First-principles data

r2SCAN+rVV10 gives orthorhombic CrMnRb2S4 in Fddd a sulfur 3p occupation number per atom of 4.8 and a band center ε_3p − E_VBM of occupied S states of -2.80 eV. r2SCAN+U predicts that rhombohedral NiAgF6 in R-3 has an average QTAIM atomic volume of Ag of 12.6 Å³, an average QTAIM atomic volume of Ni of 6.9 Å³ and an average QTAIM atomic volume of F of 13.1 Å³. DFT-r2SCAN predicts that trigonal Hf3CPN in P-3m1 has a CIELAB lightness L* of 78, an a* value of 4, a b* of 11 and a chroma C* of 12. DFT-r2SCAN predicts that NaLuSiO4 in Pnma has a minimum Si–O interatomic distance of 1.61 Å, a minimum Lu–O interatomic distance of 2.16 Å and a minimum Na–O interatomic distance of 2.36 Å. DFT-HSE06 predicts that RbGeP in Cm has a theoretical smallest direct gap of 2.70 eV and a theoretical band gap with SOC of 2.64 eV. DFT-r2SCAN gives tetragonal RhGaMgO4 in P4_122 an elastic stiffness C11 of 296 GPa, an elastic stiffness C12 of 112 GPa, an elastic stiffness C13 of 153 GPa, an elastic stiffness C33 of 251 GPa, an elastic stiffness C44 of 92.6 GPa and an elastic stiffness C66 of 50.7 GPa. DFT-r2SCAN gives orthorhombic Ru3Ta5 in Cmmm an elastic stiffness C44 of 144 GPa, an elastic stiffness C55 of 94.9 GPa and an elastic stiffness C66 of 96.2 GPa. r2SCAN+U gives orthorhombic CrPbLiO4 in Imma an E_hull of 104 meV atom⁻¹, a density of 6.42 g/cc and a formation energy with SOC of -1.761 eV atom⁻¹. DFT-r2SCAN predicts that tetragonal Zn3Pt4Ba2Ge in P-4m2 has a volume-specific absorption cross-section σ_abs/V of a small sphere in H₂O (400–700 nm) of 22 μm²/μm³ and a volume-specific absorption cross-section σ_abs/V of a small sphere in H₂O (700–1350 nm) of 5.3 μm²/μm³. DFT-r2SCAN gives Lu5Sn3O in P63/mcm an average volume per atom of 22.4 Å³ per atom. DFT-r2SCAN gives tetragonal Zr2GeSiS2 in P-4m2 a ΔEf of -1.33 eV atom⁻¹. DFT-HSE06 gives tetragonal ErAsO4 in I4_1/amd (remark: 4f levels left out) a theoretical smallest direct gap of 6.06 eV. DFT-r2SCAN gives tetragonal Au2ScCa in P4/mmm a K0 of 77 GPa. DFT-r2SCAN gives tetragonal ZnPt2V in P4/mmm an elastic stiffness C11 of 382 GPa, an elastic stiffness C12 of 81.3 GPa, an elastic stiffness C13 of 155 GPa, an elastic stiffness C33 of 300 GPa, an elastic stiffness C44 of 112 GPa and an elastic stiffness C66 of 74.9 GPa. DFT-r2SCAN gives PdAgZn2 in P4/mmm a shear modulus G of 26.9 GPa, a Young's modulus E of 75.4 GPa, a ν of 0.40, a density of 9.71 g/cc, a B of 127 GPa and a universal anisotropic index of 15. r2SCAN+rVV10 predicts that rhombohedral C9H12F9OP in R3c has a ΔEf of -0.92 eV atom⁻¹.